According to a mean-field microkinetic model on r2SCAN+rVV10//rev-vdW-DF2 (worse than guessing on published processes), thermally activated ALD of MoSi2 on the silicon-terminated (10-11) plane of its hexagonal form, dosing Mo(CO)6 and then Si2H6 (doses: 10 Pa for 2 s then 100 Pa for 10 s, with 5 s purges) (remark: this model missed its lab check; the model has no sink for the precursor's carbon, so any that stays limits growth; no growth of MoSi2; that may be false, as this functional puts deposition too far uphill) has a net Mo growth per cycle (400 °C) of 0.00 atoms/nm² and a net Si growth per cycle (400 °C) of 0.00 atoms/nm².